{"compound": "Hf(CN₂)F₂", "space_group": "P4/mmm", "method": "r2SCANh", "remark": "without LO-TO splitting", "top zone-centre optical mode [cm-1]": 2107}
{"compound": "FeInF₅", "space_group": "C2/c", "method": "r2SCAN+U", "remark": "without LO-TO splitting", "top zone-centre optical mode [cm-1]": 576}
{"compound": "Sr₄CrTiV₂O₁₂", "space_group": "Cmmm", "method": "r2SCAN+U", "remark": "without LO-TO splitting", "top zone-centre optical mode [cm-1]": 830}
{"compound": "NaReO₄", "space_group": "Cmcm", "method": "r2SCANh", "remark": "without LO-TO splitting", "top zone-centre optical mode [cm-1]": 1037}